Calculated properties

We ran PBE0-D3(BJ) on gaseous Mo(NtBu)2I2 and found that its Mo-N bond length (central atom to ligand) is 1.711 Å, its Mo-I bond length (central atom to ligand) is 2.642 Å, its q_IAO of the central Mo is 1.08 e and its atoms-in-molecules (AIM) charge of the central Mo atom is 1.93 e.
When a Gd substitutional on Y (GdY) in cubic yttrium sesquioxide (space group Ia-3, cubic) (Wyckoff position 24d, coordinated by 6 O at an average distance of 2.28 Å) is calculated with DFT (r2SCAN) (remark: this charge state isn't settled), the d_min(Gd–O), q = +1 is 2.18 Å, the displacement of Gd from the lattice site in charge state +1 is 0.08 Å, the d_min(Gd–O), q = -1 is 2.25 Å and the displacement of Gd from the lattice site in charge state -1 is 0.14 Å.
When a C atom (bonded to 2 H and 2 C; one of 2 alike) of intact adsorbed BuOH on clean TiN(100) surface (adsorbed at an areal density of 0.86/nm²) is calculated with PBEsol ΔSCF on r2SCAN+rVV10 geometries (remark: its lab check passed, but had no case like this; the hole is probably overscreened in this small cell), the C 1s XPS peak position on a Fermi-referenced binding-energy scale calibrated with one measured line is 286.35 eV.
We ran DFT (r2SCAN) on an O atom (bonded to 4 Zn; 3.90 Å from the defect) at interstitial H (charge -1; as H on metal; nearest metals Zn at 1.7 Å, Zn at 1.9 Å, Ga at 2.4 Å, Ga at 3.2 Å and Zn at 3.3 Å) in amorphous gallium-zinc oxide (1:1 Ga:Zn) (remark: such values missed their lab check; a learned potential made the glass; usually not the lowest form at this charge) and found that its ¹⁷O quadrupolar coupling constant C_Q is 1.41 MHz and its EFG asymmetry parameter η is 0.70.
We ran r2SCAN+rVV10 on the etch step *Sr + *OH + HCl(g) → *Sr-Cl + H2O(g) (HCl turning OH into H2O, with its Cl going to Sr; once the site has reacted with 1 HCl) on clean SrO-terminated (001) surface of tetragonal SrTiO3 (periodic surface cell, 1.21 nm² in area) and found that its bond distance of the new Sr–Cl bond in the final state is 2.94 Å.
We ran ωB97M-V//r2SCAN+rVV10 on pyridine adsorbed on bare wurtzite ZnO(10-10) (molecular adsorption, coverage 0.75 nm⁻²) and found that its adsorption energy, negative when adsorption is favourable is -1.50 eV.
When the reaction O-Zr(C5H5)(NMe2)2* + O → O-Zr(C5H5)(NMe2)(NMeCH2)* + OH (hydrogen abstraction by a radical; following O-H* + ZrCp(NMe2)3 → O-Zr(C5H5)(NMe2)2* + HNMe2; the grafted Zr is bonded to two O of the surface) on hydroxylated m-ZrO2(-111) with 4.5 bridging OH groups per nm² (slab model with a 1.33 nm² lateral cell) is calculated with rev-vdW-DF2//r2SCAN+rVV10 (remark: not checked against measurements), the ΔE_rxn from the separated reactants to the separated products is -1.10 eV.
We ran scalar-relativistic LDA on an isolated pair of neutral K and Br atoms (lowest electronic state found, relative to the separate atoms) (remark: not checked against measurements) and found that its pair interaction energy at an interatomic distance of 1.8 Å is 4.054 eV, its pair interaction energy at an interatomic distance of 2 Å is -0.423 eV, its pair interaction energy at an interatomic distance of 2.2 Å is -2.738 eV and its pair interaction energy at an interatomic distance of 2.4 Å is -3.828 eV.
When the O–Si complex (O_i–Si_Hf) in monoclinic hafnium(IV) oxide (space group P2_1/c, monoclinic) (charge-state-specific ground-state geometry) is calculated with DD-r2SCAN (remark: not checked against measurements), the V_rel (q = -2, E_F = VBM) is -0.9 Å3, the relaxation volume at charge -2, Fermi level at the bottom of the conduction band is -3.4 Å3, the change in formation energy per unit tensile biaxial strain in the (001) plane for charge state -2 with the Fermi level at the valence band maximum is 52 meV/% and the strain coefficient of the formation energy for uniaxial stress along [100], tension positive, charge state q = -2, E_F = VBM is -36 meV/%.
When the reaction HfCp(NMe2)3 → Hf(C5H5)(NMe2)2* + NMe2* (opening one of the surface's Si-O bonds; HfCp(NMe2)3 = (cyclopentadienyl)tris(dimethylamido)hafnium) on dried amorphous SiO2, with strained, exposed Si and 1.4 free OH per nm² (1.45 nm² cell) is calculated with HSE06-D3(BJ)//r2SCAN+rVV10 (remark: not checked against measurements; one patch of a glass that a learned potential made; the slab has a lower form), the energy of the adsorbed products relative to the separated reactants is -4.06 eV.
When the fragmentation of adsorbed SiH4 into adsorbed SiH3 and one hydrogen adatom on the Si-terminated (112) face of tetragonal MoSi2 with silicon predeposited at an areal density of 16.9 atoms/nm² (slab area 1.24 × 10⁻¹⁴ cm² per cell) is calculated with harmonic transition-state theory on RPBE//rev-vdW-DF2 (remark: the layer has a lower arrangement that the search missed; the surface itself rearranges; counts from the reactant's rearranged layer), the log10 of the reactive sticking coefficient at 300 °C is -7.3.
When wurtzite GaN with Er on 4.17% of the cation sites (stress-free, one quasi-random Ga46Er2N48 cell) is calculated with r2SCAN+rVV10, the effective coordination number around Ga is 4.0, the mean bond length around Ga is 1.948 Å, the effective coordination number around Er is 4.0, the mean bond length around Er is 2.174 Å, the effective coordination number around N is 3.9 and the mean bond length around N is 1.952 Å.
We ran HSE06 on r2SCAN geometries on an O atom (bonded to 1 In, 1 Ga and 1 Zn at 1.80 to 2.17 Å) in amorphous InGaZnO4 of low density (5.53 g/cm³) (defect-free, quenched sample 1) (remark: such values missed their lab check; a learned potential made the glass) and found that its ¹⁷O quadrupolar coupling constant C_Q is 5.70 MHz.
When Zr5Sb3P (space group P6_3/mcm, hexagonal) (after r2SCAN structural relaxation) is calculated with LAK + Boltzmann transport with a constant mean free path (remark: the same calculation in r2SCAN missed its lab check), the apparent carrier density 1/(e·abs(⟨R_H⟩)) at 295 K is 1.23 ×10²² cm⁻³ and the Hall-effect mobility at 295 K per nm of carrier mean free path is 2.55 cm²/Vs.
We ran ωB97M-V//PBE0-D3(BJ) in PySCF on the gas-phase reaction MoHCp(CO)3 → MoCp(CO)3 + H (remark: not checked against measurements) and found that its Δ_rH(298 K) is 282.1 kJ mol⁻¹.
When the gas-phase reaction SiCl3(OMe) → SiCl3 + OMe is calculated with a collision-limit estimate on ωB97M(2)//PBE0-D3(BJ) (remark: not checked against measurements), the log10 of the upper limit to the high-pressure-limit rate constant (s⁻¹) at 200 °C is -35.6, the log10 of the upper limit to the high-pressure-limit rate constant (s⁻¹) at 300 °C is -26.1 and the log10 of the upper limit to the high-pressure-limit rate constant (s⁻¹) at 400 °C is -19.4.
We ran DFT (PBEsol) on rutile TiO2–SiO2 with (100) superlattice ordering (1 and 1 cation planes in turn, stress-free, space group Cmmm, the ideal rutile cell's axes) (remark: the same calculation in r2SCAN+rVV10 missed its lab check; undoped rutile TiO2 comes out much too soft) and found that its soft phonon frequency for polarization along a is 253 1/cm, its soft-mode frequency along the b axis is 253 1/cm, its soft phonon frequency for polarization along c is 71 1/cm, its soft-mode fraction of the ionic dielectric constant along a is 0.57, its soft-mode dielectric strength normalised to the sum over all polar phonons (E ∥ b) is 0.57 and its fractional soft-mode contribution to ε_ion along c is 0.97.
We ran optB88-vdW on rev-vdW-DF2 geometries on an ordered monolayer of the amine C4H11N (R-NH2 → RNH2*, R = butyl) on pristine Ru(0001) (3.97 molecules/nm², 1 per cell) (remark: not checked against measurements) and found that its ΔE_rxn per molecule (vs uncoated surface + gas, negative if favourable) is -1.47 eV.
When gaseous Mg(OAc)⁻ (singlet, anion of: (acetato)magnesium) is calculated with ωB97X-D3(BJ), the zero-point vibrational energy (ZPVE) is 1.370 eV, the lowest harmonic vibrational frequency is 47 1/cm and the maximum harmonic wavenumber ν̃_max is 3166 1/cm.
When the R3m phase of InGaZnO4 with germanium impurities occupying 6.25% of the gallium lattice sites (7.7×10²⁰ per cm³) (host crystal with unmixed Ga and Zn layers at its undoped r2SCAN lattice constants, regularly spaced neutral dopants, without spin-orbit effects) is calculated with TASK on r2SCAN geometries (remark: the same calculation in HSE06 missed its lab check), the computed energy gap change due to doping, between the band edges of host character is -0.086 eV.
We ran DFT (PBEsol) on Lu-doped zinc-blende Al0.83Sc0.17N (2.08% of cations replaced) (cell and ions relaxed to zero stress, single Al39Sc8LuN48 SQS cell) (remark: not checked against measurements) and found that its cell length a is 4.470 Å.
We ran PBE0-D3(BJ)//ωB97X-D3(BJ) on gaseous SeH(NEtMe) (name: (ethylmethylamido)hydridoselenium) (remark: not checked against measurements; the ion is at best metastable) and found that its IP_ad is 7.44 eV.
We ran DFT (PBEsol) on the band of the antisymmetric deformation of CH3 bonded to C (2 modes per cell) at the reacting site after the step EtSH → SEt* + H* (EtSH dissociates at a bond to H) on bare Cu(111) surface (computational cell 0.9 nm² in area) (remark: not checked against measurements; the product may have lower forms) and found that its integrated IR absorption intensity per cell, polarised along the surface normal is 8.6 km/mol.
We ran hybrid DFT (HSE06) on O interstitial in a TiN(001)/amorphous SiO2/TiN(001) stack with 1.7 additional O per nm² (at interface 2, 1.8 Å away from the last atomic plane of the electrode, 8.6×10¹³ cm⁻²) (remark: one site in one model; only its sign was checked against measurements) and found that its electron injection barrier shift (positive = EWF increase) is 0.13 eV.
We ran ωB97M-V/C-PCM//B3LYP-D4 with no outer waters on the uptake of one C6H6O2 molecule by [TaO(OH)3(H2O)2](aq) to produce [Ta(C6H4O2)(OH)3(H2O)](aq) with loss of 2 H2O (ligand, in any protonation state: catecholate) (remark: not checked against measurements, and ωB97M-V/SMD's mean absolute error on binding constants is 8.1 log units) and found that its logarithm of the equilibrium constant (log_10 K) at 25 °C is 10.3.
We ran RPBE on the vacancy–Cu complex (VCo–CuCo) in CaF2-type cobalt disilicide (at the lowest point of the migration energy curve) (remark: a rival form or path lies close; not checked against measurements) and found that its lowest eigenvalue of the elastic dipole tensor (positive for lattice expansion) is -2.4 eV, its intermediate principal elastic dipole component (sign convention: positive = expansive) is -1.2 eV and its elastic dipole tensor, max. principal value (> 0 for expansion) is -0.6 eV.
When the reaction [C5H7O2]* + Mo(C6H6)2 → [C5H7O2]Mo(C6H6)* + C6H6 at a full inhibitor layer of acetylacetone (enol) (bound by Hacac + NH2* → C5H7O2* + NH3; 3.4 per nm²) on amorphous Si3N4 with 4.3×10¹⁴ cm⁻² NH2 and 4.3×10¹⁴ cm⁻² NH (1.16 nm² slab cell, gas phase at 10 Pa) is calculated with transition-state theory on HSE06-D3(BJ)//r2SCAN+rVV10 (remark: not checked against measurements; a structure isn't fully relaxed; from a constrained structure, not a true saddle; its edge-sharing tetrahedra may be unusually reactive; one patch of a glass that a learned potential made; the slab has a lower form; the top may be a constrained point on the way into the layer; with estimated vibrations), the log10 of the net turnover frequency in s⁻¹ at 150 °C, neglecting competing reactions is -17.2, the log10 of the net turnover frequency in s⁻¹ at 250 °C, neglecting competing reactions is -14.0 and the log10 of the net turnover frequency in s⁻¹ at 350 °C, neglecting competing reactions is -11.8.
We ran DD-r2SCAN on the vacancy–vacancy complex (VO–VO) in argutite (germanium(IV) oxide) (charge-state-specific ground-state geometry) (remark: the supercell may bias an open shell's anisotropy; not checked against measurements) and found that its change in formation energy per unit tensile biaxial strain in the (001) plane for charge state +1 with the Fermi level at the valence band maximum is -226 meV/% and its strain coefficient of the formation energy for uniaxial stress along [100], tension positive, charge state q = +1, E_F = VBM is -59 meV/%.
When a Ti atom (bonded to 6 N at 2.09 to 2.13 Å; 4.2 Å into the electrode from the electrode's outer plane) in a stack of TiN(001)/amorphous ZrO2/TiN(001) is calculated with DFT (r2SCAN) (remark: one small model of the interface; the stack has a lower, rebuilt form), the ground-state Bader charge of Ti is 1.83 e.
We ran r2SCAN-D4//ωB97X-D3(BJ) on the gas-phase dissociative ionization e⁻ + InCl2(dmp) → InCl(dmp) + Cl⁺ + 2 e⁻ (dmp: 3-dimethylaminopropyl) (remark: not checked against measurements) and found that its thermodynamic threshold energy at 0 K is 17.16 eV.
When the reaction SiH4(g) + H* → SiH3* + H2(g) (exchange with a surface group; the two bonds swap partners) at a surface Ge atom next to Ge on H/Si(001)-(2×1) (slab model with a 2.36 nm² lateral cell) is calculated with ωB97M-V//r2SCAN+rVV10 with a CCSD(T) cluster correction (remark: not checked against measurements), the E_a from the adsorbed state is 2.74 eV, the ΔE‡ measured from the infinitely separated reactants is 2.48 eV, the reverse barrier height with respect to the products in their adsorbed state is 2.79 eV and the maximum uphill energy along the full pathway through desorption, from any state to any later one is 2.74 eV.
When a Cl substitutional on Se (ClSe) in 3R-indium(II) selenide (lattice site of multiplicity 3 and Wyckoff letter a, bonded to 3 In, bond lengths averaging 2.65 Å) is calculated with DD-RSH-CAM (remark: a charge may not be stable; this method missed its lab check), the (-1/+1) level relative to the valence band maximum is 1.35 eV and the (-1/+1) level's depth below the conduction band minimum is 0.10 eV.